Calculated properties

W2O3Se3 [Cmm2] was studied in PBE+D3(BJ), where its mean atomic volume equals 25.4 Å³/atom. Within PBEsol, K2Hg3Si2S8 [C2] is found to have an effective mass of electrons of 0.44 m0. Within TPSS, TiHfCSi [R3m] (remark: doubtful: it includes the strain energy of another functional's geometry) is found to have a ΔEf of -0.78 eV atom⁻¹. Within SevenNet-0 (machine-learned potential), MgZn4O5 [I-4m2] ((100) biaxial strain, ε = -4.5%) is found to have an elastic strain energy of 30.66 meV/atom and an average in-plane stress (σxx + σyy)/2 (tensile > 0) of -8.592 GPa.